DFT results

Calculations on Cl on the Se site in a sheet of Se2 Ta1 (dopant: Cl, 12.5%) with DFT (LDA) (remark: doubtful) yield a work function of 5.50 eV.